{"formula": "a single Cu adatom on Pt(111) with a quarter monolayer of S", "xc": "r2SCAN+rVV10", "remark": "the program warned about an electronic state; the added element's arrangement is assumed", "nearest-neighbor S distance at the lowest-energy site [angstrom]": 2.40, "height h at the preferred adsorption site, above the top atom of the clean surface [angstrom]": 0.30, "Bader charge at the lowest-energy site [e]": 0.46, "magnitude of the adatom's Hirshfeld magnetic moment (spin only) at the lowest-energy site [μ_B]": 0.00}
{"formula": "gas-phase dissociative electron attachment e⁻ + Ge(MeCp)2 → Ge(MeCp)⁻ (rearranged) + MeCp", "xc": "B2GP-PLYP-D3(BJ)//ωB97X-D3(BJ)", "remark": "not checked against measurements", "0 K thermochemical limit for the reaction [eV]": 2.29}
{"formula": "4H-carborundum", "sg": "P63mc, No. 186", "case": "C_Si-Si_C pair, 4H polytype, charge +1, spin 1/2, on the hexagonal site of C and the quasi-cubic site of Si, about Cs symmetry, nucleus: Si with 4 C at 1.88 to 1.90 Å, 4.84 Å from the atom with the most spin, mean of 2 alike", "xc": "HSE", "net unpaired spin inside the atomic Voronoi polyhedron [electrons]": 0.017, "Ns↑ − Ns↓ in the atom's PAW sphere [electrons]": -0.001, "net p-electron spin within the atom's projector augmented-wave sphere [electrons]": 0.010, "d contribution to the site's PAW-sphere spin magnetisation [electrons]": 0.006}
{"formula": "HfZrO4", "sg": "Pc", "case": "C on O's site, on the O site with 1 Hf + 2 Zr neighbours at a mean 2.11 Å, net spin 0 μB at charge 0 and 1 μB at charge -1, in a metastable form at charge -1", "xc": "HSE", "remark": "one charge is never the lowest (negative U); a lower electronic state was found; one vibration describes it poorly; such values missed their lab check", "SHR in charge state 0, from the geometry of charge state -1": 25, "ħΩ (charge 0, 0/-1 configuration coordinate) [meV]": 56, "ħΩ (charge -1, 0/-1 configuration coordinate) [meV]": 34}
{"formula": "the aqueous cleavage of the Ge-O bond of Ge(OH)-OGeOH (a cluster model of GeO) by HCl", "case": "3 further explicit waters, etchant at 1 mol/L, its parts already together, associative path", "xc": "ωB97M-V/SMD//B3LYP-D4", "remark": "this method missed its lab check", "Gibbs energy change from the separated reactants to the first intermediate (adduct) at 25 °C [kJ mol⁻¹]": -30.3, "relative free energy of the second transition structure (H transfer) at 25 °C, with the sum of the isolated reactants set to zero [kJ mol⁻¹]": -8.0, "G(INT2, adduct) − G(separated reactants) at 25 °C [kJ mol⁻¹]": -14.8, "free energy of the H-transfer transition state TS3 relative to the isolated reactants at 25 °C [kJ mol⁻¹]": -8.7, "Gibbs free energy of the third intermediate (adduct) relative to the separated reactants at 25 °C [kJ mol⁻¹]": -23.7, "Gibbs energy of the fourth transition state relative to the separated reactants (Ge-Cl forms and Ge-O breaks, 25 °C) [kJ/mol]": -8.2}
{"formula": "reaction Ru(Me-amd)2(CO)2* → Ru(CH3NC(CH3)NCH2)(Me-amd)(CO)2* + H* on Ru(0001) precovered with 5.0 CH3 per nm²", "case": "1.59 nm² cell, Me-amd: N,N'-dimethylacetamidinate", "xc": "harmonic transition-state theory on rev-vdW-DF2", "remark": "this method missed its lab check on clean surfaces' barriers; may be too fast, as any rise to the separated fragments isn't counted", "log10 of the forward rate constant in s⁻¹ at 200 °C": 8.7, "log10 of the forward rate constant in s⁻¹ at 300 °C": 9.6, "log10 of the forward rate constant in s⁻¹ at 400 °C": 10.2}
{"formula": "the reaction N2H4* → NH2NH* + H* on Ir(111) precovered with 3.1 acac per nm²", "case": "1.61 nm² cell, acac: acetylacetonate", "xc": "harmonic transition-state theory on RPBE//rev-vdW-DF2", "remark": "the layer has a lower arrangement that the search missed; the barrier may be too high, as the path starts above the reactants' lowest state; the search may have missed a lower arrangement of the layer; any barrier to entering the layer is left out", "log10(sr) at 300 °C, with sr the reactive sticking coefficient without blocking by the layer": -13.7}
{"formula": "β-Si3N4(0001) surface with 6.0 NH2/nm² and 6.0 NH/nm²", "case": "reaction N-WF3(NH2)2* + NH3 → N-WF2(NH2)3* + HF (co-reactant's ligand exchange; following N-H* + WF6 → N-WF5* + HF and then N-WF5* + NH3 → N-WF4(NH2)* + HF and then N-WF4(NH2)* + NH3 → N-WF3(NH2)2* + HF; the grafted W is bonded to one N of the surface; one surface proton has also moved), simulation cell of area 1.50 nm²", "xc": "r2SCAN+rVV10", "remark": "includes a rearrangement of the surface; other bonds change too", "zero-point correction to the adsorption energy of the unreacted molecule [eV]": 0.22}
{"formula": "aluminium nitride", "case": "B_Al-Ge_Al pair, charge 0, spin 1/2, about C1 symmetry, nucleus: N with 3 Al at 1.88 to 1.90 Å and 1 Ge at 1.95 Å, 1.95 Å from the atom with the most spin", "xc": "r2SCAN on HSE06 geometries", "remark": "this charge is never the stable one", "¹⁴N nuclear quadrupole coupling constant [MHz]": 1.58, "net unpaired spin inside the atomic Voronoi polyhedron [electrons]": 0.067}
{"formula": "ferroelectric orthorhombic hafnium(IV) oxide", "case": "Ti_Hf center, charge +2, spin 1, about C1 symmetry, nucleus: Hf with 7 O at 2.02 to 2.28 Å, 2.28 Å from the atom with the most spin", "xc": "DD-PBE0 on HSE06 geometries", "remark": "hardly checked against measurements for such a metal; a lower, rearranged state exists; the electron may be partly the host's own; the isotropic part lacks core polarization", "Hf-177 isotropic HFCC [MHz]": -6.75, "¹⁷⁷Hf dipolar HFC A_dip (A∥ = A_iso + 2A_dip) [MHz]": -0.31}
{"formula": "amorphous gallium-zinc oxide (1:5 Ga:Zn)", "case": "O atom (bonded to 1 Ga and 3 Zn at 1.97 to 2.00 Å), defect-free, melt-quenched sample 6", "xc": "r2SCAN with semicore states", "remark": "such values missed their lab check; a learned potential made the glass; the sign means little, as η is near 1", "¹⁷O C_Q [MHz]": 2.87}
{"formula": "amorphous In-Ga-Zn oxide (In:Ga:Zn = 3:2:1)", "case": "Ga atom (neighbours O at 1.81, 1.85, 1.98 and 2.30 Å; H at 1.66 Å; nearest metal In at 3.26 Å; 1.66 Å from the defect) at an O vacancy holding one H (charge -1; as H on metal; the missing O was bonded to 2 In, 1 Ga and 1 Zn; nearest metals Zn at 1.8 Å, Ga at 2.0 Å, In at 2.2 Å, In at 2.6 Å and In at 3.3 Å)", "xc": "r²SCAN", "remark": "such values missed their lab check; a learned potential made the glass; it may ionize in a larger cell; metals trap two of the electrons, and in HSE06 such forms are almost never as stable as charge +1; includes a lasting rearrangement of the glass", "⁷¹Ga QCC (C_Q) [MHz]": -21.2, "electric-field-gradient (EFG) asymmetry η": 0.80}
{"formula": "amorphous multicomponent oxide with In, Ga and Zn cations in a mole ratio of 3:1:1", "case": "O atom (bonded to 3 In and 1 Ga; 2.65 Å from the defect) at an O vacancy with one H 2.2 Å away (charge -1; as H on metal; the missing O was bonded to 4 In; the metals nearest to the vacant site are In at 1.8 Å, In at 2.0 Å, In at 2.4 Å, In at 2.6 Å and In at 3.7 Å)", "xc": "r²SCAN", "remark": "such values missed their lab check; a learned potential made the glass; it may ionize in a larger cell; metals trap two of the electrons, and in HSE06 such forms are almost never as stable as charge +1; the sign means little, as η is near 1", "¹⁷O C_Q [MHz]": 2.45, "electric-field-gradient (EFG) asymmetry η": 0.93}
{"formula": "TiSi2O6 (amorphous)", "case": "one H2O molecule, at one cell's bottleneck, in a ring of 4 Ti, 5 Si and 9 O atoms, centred 1.92 Å from the nearest atom of the undisturbed glass, closest contact H to O 2.21 Å", "xc": "r2SCAN+rVV10", "remark": "a learned potential made the glass; a lower path may be missing", "hopping distance for the barrier crossing [angstrom]": 1.8, "maximum net host-atom displacement Δr_max for the jump [angstrom]": 0.8, "ETS − E(shallower site) for that single hop at coarser settings [eV]": 0.09, "single-hop migration barrier from the deeper site (coarser settings) [eV]": 0.52}
{"formula": "fluorinated TiO2(anatase)(001), 4.7 terminal F per nm², with 2.3 O per nm² replaced by 2 F each", "case": "removal of one surface atom as TiF4(g), cell area 1.28 nm²", "xc": "RPBE//r2SCAN+rVV10", "remark": "not checked against measurements; a rebuilt layer, which a real surface needn't reach; an upper bound", "energy required for removal at the least strongly held site found, any ligands being taken from the surface [eV]": 2.23}
{"formula": "Ni2Si", "sg": "Pnma", "case": "Co2Si-type structure, axes b < a < c, in shear on (101) along [010], other stresses relaxed", "xc": "r²SCAN", "lowest q = 0 optic-mode frequency at shear strain γ = 17.5% (negative for an unstable mode) [THz]": 2.53}
{"formula": "the reaction MoOCl3* → MoCl3* + O* on Mo(110) precovered with 10.7 H per nm²", "case": "1.12 nm² cell", "xc": "r2SCAN+rVV10//rev-vdW-DF2", "remark": "the same calculation in rev-vdW-DF2 missed its lab check on clean surfaces' barriers; it may split as it lands", "forward barrier Ea,fwd, referenced to the adsorbed reactant [eV]": 0.46}
{"formula": "CH3 on CoSi(100), Co/Si-terminated, precovered with EtCp at 1.9 nm⁻²", "case": "A = 1.56 nm²", "xc": "r2SCAN+rVV10//rev-vdW-DF2", "remark": "the same calculation in rev-vdW-DF2 missed its lab check on clean surfaces; the slab's lower magnetic state isn't used", "adsorption energy ΔE_ads (exothermic negative) [eV]": -2.17}
{"formula": "amorphous In-Ga oxide (In:Ga = 3:1)", "case": "O atom (neighbours In at 2.05 Å (which has 4 O), In at 2.14 Å (6 O), In at 2.22 Å (6 O), In at 2.51 Å (6 O)), defect-free, quenched sample 7, 1 eV broadening, energy scale calibrated to ZnO's measured peak", "xc": "r2SCAN with half a core hole", "remark": "not checked against measurements; a learned potential made the glass", "maximum cross-section σ_max of the 1st of 3 O K-edge absorption peaks [Mb]": 1.02, "O K-edge absorption cross section at the 2nd of 3 peaks [Mb]": 1.10, "absolute height of the 3rd of 3 oxygen K-edge absorption peaks [Mb]": 0.61}
{"formula": "monoclinic gallium sesquioxide", "case": "Ge_Ga-Zn_Ga pair, charge 0, on the Ga site with 4 O at 1.84 to 1.87 Å, atom: Zn with 4 O at 1.90 to 1.97 Å, part of the defect", "xc": "r2SCAN ΔSCF", "remark": "such values missed their lab check, which had only other elements", "Zn 2p binding energy minus that of zinc substituting for gallium in charge state -1 [eV]": 0.53, "Zn 2p BE shift due to initial-state effects, relative to the Zn-on-Ga defect at q = -1 [eV]": 0.86, "final-state relaxation contribution to the Zn 2p BE shift (reference: Zn on the Ga sublattice at charge -1) [eV]": -0.33}
{"formula": "gallium mononitride", "case": "Mg_Ga-Mg_Ga pair, charge -1, spin 1/2, about Cs symmetry, nucleus: Ga with 4 N at 1.91 to 1.96 Å, 3.7 Å from the atom with the most spin, mean of 2 alike", "xc": "HSE", "remark": "the isotropic part lacks core polarization", "gallium-69 hyperfine parameter along the principal axis of weakest coupling [MHz]": -6.41, "intermediate-magnitude principal value of the ⁶⁹Ga hyperfine tensor [MHz]": -7.30, "gallium-69 hyperfine parameter along the principal axis of strongest coupling [MHz]": -7.43}
{"formula": "homogeneous gas-phase conversion of TaBr5 to Ta(N(CH3)2)Br4 by ligand exchange with Al(N(CH3)2)3 releasing Al(N(CH3)2)2Br", "xc": "r2SCAN-D4//ωB97X-D3(BJ)", "remark": "not checked against measurements", "H(products) − H(reactants) at 298 K [kJ mol⁻¹]": -77.8}
{"formula": "amorphous gallium-zinc oxide (2:1 Ga:Zn)", "case": "O atom (bonded to 3 Ga; 2.46 Å from the defect) at an O vacancy (charge 0; the missing O was bonded to 2 Ga and 1 Zn; nearest metals Zn at 1.5 Å, Ga at 1.6 Å, Ga at 1.8 Å, Ga at 3.1 Å and Ga at 3.3 Å)", "xc": "r²SCAN", "remark": "such values missed their lab check; a learned potential made the glass", "¹⁷O C_Q [MHz]": -2.75, "electric-field-gradient (EFG) asymmetry η": 0.68}
{"formula": "amorphous multicomponent oxide with In, Ga and Zn cations in a mole ratio of 2:1:1", "case": "O atom (neighbours Ga at 1.86 Å (which has 4 O), Zn at 2.04 Å (5 O), In at 2.18 Å (6 O), In at 2.46 Å (6 O)), melt-quench model no. 7, without defects, 1 eV smearing, energy calibration from the experimental ZnO peak position", "xc": "r2SCAN with a full core hole", "remark": "such values missed their lab check; a learned potential made the glass", "rising-edge energy at 0.25 Mb in the O K-edge absorption spectrum [eV]": 531.89, "O K-edge XAS centroid (528–548 eV) [eV]": 538.32, "photon energy at the only peak of the oxygen K-edge X-ray absorption spectrum [eV]": 537.8}
{"formula": "a-SiO2 surface at a free OH coverage of 1.4 per nm²", "case": "one impact of a neutral 25 eV Ne atom, normal incidence, impact line 0.34 Å from an O atom 0.6 Å below the top and 1.46 Å from a Si atom 1.2 Å below the top, slab at 0 K", "xc": "r2SCAN molecular dynamics", "remark": "the total energy wasn't well conserved; one trajectory, not a mean; a learned potential made the glass", "maximum O recoil energy in the slab [eV]": 16.56, "maximum Si recoil energy in the slab [eV]": 1.03, "maximum H recoil energy in the slab [eV]": 0.58}
{"formula": "free-standing HfO2 slab (parent phase: monoclinic P21/c, orientation: (-111), cation layers: 6)", "case": "clean surfaces, co-doped with 1 Al_Hf and 1 F_O in a 44 Å² lateral cell, dopants in the second cation layer", "xc": "r2SCAN+rVV10", "remark": "not checked against measurements", "layer-resolved mean bond-vector change on doping, cation layer 1 from the dopant side [angstrom]": 0.13, "layer-resolved mean bond-vector change on doping, cation layer 2 from the dopant side [angstrom]": 0.21, "layer-resolved mean bond-vector change on doping, cation layer 3 from the dopant side [angstrom]": 0.05, "layer-resolved mean bond-vector change on doping, cation layer 4 from the dopant side [angstrom]": 0.02, "layer-resolved mean bond-vector change on doping, cation layer 5 from the dopant side [angstrom]": 0.01, "layer-resolved mean bond-vector change on doping, cation layer 6 from the dopant side [angstrom]": 0.01}
{"formula": "wurtzite BeO", "sg": "P63mc", "case": "Se on O's site", "xc": "DD-RSH-CAM", "distance between Se and its nearest neighbor Be in the +1 charge state [angstrom]": 2.03, "off-center distance of the Se dopant, charge state +1 [angstrom]": 0.02, "distance between Se and its nearest neighbor Be in the 0 charge state [angstrom]": 1.99, "off-center distance of the Se dopant, charge state 0 [angstrom]": 0.03, "distance between Se and its nearest neighbor Be in the -2 charge state [angstrom]": 2.02, "off-center distance of the Se dopant, charge state -2 [angstrom]": 0.21}
{"formula": "DMAI adsorbed on bare Pd(111)", "case": "molecularly adsorbed at 0.95 per nm²", "xc": "rev-vdW-DF2", "remark": "the same calculation in r2SCAN+rVV10 missed its lab check; partly dissociated, with a bond stretched by over 18%; counts from the monomer, though the vapour can be largely dimers", "adsorbate binding energy Eb (more negative = stronger binding) [eV]": -2.11}
{"formula": "amorphous multicomponent oxide with In, Ga and Zn cations in a mole ratio of 2:3:1", "case": "Zn atom (bonded to 5 O and 1 H; to 5 O without the defect; 1.96 Å from the defect) at interstitial H (charge -1; as H on metal; nearest metals Zn at 1.7 Å, Zn at 2.0 Å, In at 2.4 Å, In at 2.8 Å and Ga at 3.6 Å)", "xc": "r²SCAN", "remark": "such values missed their lab check; a learned potential made the glass; usually not the lowest form at this charge; includes a lasting rearrangement of the glass", "⁶⁷Zn quadrupole coupling constant (C_Q) [MHz]": 18.0, "electric-field-gradient (EFG) asymmetry η": 0.10}
{"formula": "SiGe:Se (F-43m, [Se] = 1.5×10²¹ cm⁻³, 6.25% of the Ge sublattice)", "case": "ordered alloy phase, periodic dopants in the neutral charge state, undoped r2SCAN lattice vectors, spin-orbit effects omitted", "xc": "LAK on r2SCAN geometries", "remark": "not checked against measurements; its carriers are neither clearly free nor bound", "position of the L conduction-band minimum relative to Ec before doping [eV]": 0.450}
{"formula": "layer of SiO2 on top of Si3N4", "case": "N atom (bonded to 2 Si at 1.62 to 1.65 Å with an angle of 135°; 3.4 Å from the defect's centre; 2.6 Å into the amorphous Si3N4 from the interface) at a Si dangling bond (backed by two N and one O) with As in place of the Si (charge -1; spin moment 1 μB; 0.1 Å into the amorphous Si3N4 from the interface) in a stack", "xc": "r2SCAN ΔSCF on HSE06 geometries", "remark": "atoms' shifts narrowly missed their lab check; one small model of the interface; the mean of any spin-split line", "XPS binding-energy shift of N 1s from the same atom's defect-free value [eV]": -2.47}
{"formula": "Si3Ge (P-4m2) with Pb on 1.04% of the Si sites (3.8×10²⁰ cm⁻³)", "case": "ordered alloy, periodic array of neutral dopants, site beside 2 Si and 2 Ge, at the undoped r2SCAN lattice, site symmetry mm2, no spin-orbit coupling", "xc": "LAK on r2SCAN geometries", "remark": "not checked against measurements; another form is close in energy, and other methods may prefer it", "energy shift of the top of the valence band on doping, with the cores of the host atoms lined up [eV]": 0.047, "spectral weight retained by the valence band edge [%]": 95, "projection of the VBM state onto Pb [%]": 3.4, "doping-induced conduction band edge shift (aligned at the host cores) [eV]": 0.002, "Bloch spectral weight of the CB edge [%]": 99, "Pb character at the bottom of the conduction band [%]": 0.5}